First-principles data

Al7La2Mg (P-4m2) was studied in PBEsol, where its N(E) within ~0.2 eV of EF equals 0.539 states/eV per atom, its VRH shear modulus G equals 31.28 GPa, its Young's modulus E in the Hill approximation equals 81.54 GPa, its single-crystal elastic constant C11 equals 95.13 GPa, its single-crystal elastic constant C12 equals 51.67 GPa and its single-crystal elastic constant C13 equals 55.65 GPa.